formula & symmetry & method & result \\
\hline
rhombohedral BaCuZn$_2$ & R$\bar{3}$m, rhombohedral & GGA-PBEsol & volume per atom 22.6 Å³/atom \\
(20$\bar{1}$) monoclinic RbBiSb surface & C2/m, monoclinic & r²SCAN & specific surface energy 0.22 J m⁻² \\